| Compound | System | Theory | Remark | Transition-state energy (relative to the separated reactants) [eV] |
|---|---|---|---|---|
| W(110) (clean surface) | reaction [C4H9S]* + MoOCl4 → Cl* + [C4H9S]MoOCl3* at a full inhibitor layer of butanethiol (bound by BuSH → C4H9S* + ½ H2; 6.1 per nm²), 1.48 nm² cell | rev-vdW-DF2//r2SCAN+rVV10 | not checked against measurements; from a constrained structure, not a true saddle; the top may be a constrained point on the way into the layer | 1.63 |
| TiN(100) (clean surface) | reaction [C4H9S]* + InMe3 → Me* + [C4H9S]InMe2 (InMe3 = trimethylindium) at a full inhibitor layer of butanethiol (bound by BuSH → C4H9S* + ½ H2; 5.6 per nm²), 1.78 nm² cell | optB88-vdW//r2SCAN+rVV10 | not checked against measurements; from a constrained structure, not a true saddle; the constraint may raise the top; the reference layer relaxed to a lower form | 1.64 |